formula; system; theory; remark; electron work function [eV]; shift in work function (ΔΦ) caused by the surface modification [eV]
clean Rh(111) surface after uptake of 1.3 N atoms/nm²; 0.75 nm² cell; r2SCAN+rVV10; "its electronic state is in doubt; r2SCAN+rVV10's magnetism here may be an artefact; this method missed its lab check on level shifts"; 5.36; 0.12